DFT results

Na7Cd5 [C2/m], (001) surface | r2SCAN+rVV10 | surface energy σ 0.46 J/m^2
cristobalite-like boron orthophosphate(112) | DFT-r2SCAN | surface energy σ 0.92 J/m^2
In4GeSe4(111) [Pa-3, no. 205] | DFT-r2SCAN (remark: may be polar) | surface energy σ 0.55 J/m^2
Tl3S2(102) [Pm, no. 6] | r2SCAN+rVV10 | surface energy σ 0.37 J/m^2
Mn12Ge5(12-32) [R32, no. 155] | DFT-r2SCAN | surface energy σ 1.32 J/m^2
cubic perovskite strontium ferrate(IV) [Pm-3m, no. 221], (210) slab | DFT-r2SCAN | surface energy σ 1.22 J/m^2
LaAgIn5 [P4/mmm], (112) surface | DFT-PBEsol | surface energy σ 0.69 J/m^2
EuGe2-type calcium disilicide(11-22) | r2SCAN+rVV10 | surface energy σ 0.89 J/m^2